Calculated properties

Crystal, Space group, System, Functional, Result
tetragonal CuFeP, "P4/nmm, #129", -, DFT-LDA, "near-Fermi-level density of states (DOS, window half-width ≈ 0.2 eV) 0.459 states/eV per atom"
tetragonal AgHfNb, "P4/nmm, #129", -, DFT (PBEsol), "near-Fermi-level density of states (DOS, window half-width ≈ 0.2 eV) 0.816 states/eV per atom; isotropic shear modulus μ (Hill approximation) 57.70 GPa; E_VRH 152.9 GPa; elastic stiffness c11 211.2 GPa; elastic stiffness c12 111.7 GPa; elastic stiffness c13 114.8 GPa"
monoclinic Al₅CuPt₂, "Pm, #6", -, BEEF-vdW, "near-Fermi-level density of states (DOS, window half-width ≈ 0.2 eV) 0.281 states/eV per atom"
omega-Nb, -, "+3% strain along [11̄00], no Poisson relaxation", rMS-RPBEl, "near-Fermi-level density of states (DOS, window half-width ≈ 0.2 eV) 1.013 states/eV per atom; avg. Fermi velocity vF 4.418 10⁵ m/s; ΔE vs. the undeformed cell 11.44 meV per atom; applied uniaxial stress (σ > 0 for tension) 7.205 GPa"
monoclinic Ge₄NbV, "C2/m, #12", -, optB88-vdW, "near-Fermi-level density of states (DOS, window half-width ≈ 0.2 eV) 0.392 states/eV per atom"
tetragonal IrPd₃Zn₄, "P4/mmm, #123", -, DFT (PBEsol), "near-Fermi-level density of states (DOS, window half-width ≈ 0.2 eV) 0.261 states/eV per atom"
hexagonal AgAlC₂V₄, "P6̄m2, #187", -, DFT (PBEsol), "near-Fermi-level density of states (DOS, window half-width ≈ 0.2 eV) 0.530 states/eV per atom; isotropic shear modulus μ (Hill approximation) 106.3 GPa; E_VRH 266.7 GPa; elastic stiffness c11 356.5 GPa; elastic stiffness c12 92.02 GPa; elastic stiffness c13 104.5 GPa"
orthorhombic CSiTi₂, "Pmn2₁, #31", -, rev-vdW-DF2, "near-Fermi-level density of states (DOS, window half-width ≈ 0.2 eV) 0.364 states/eV per atom"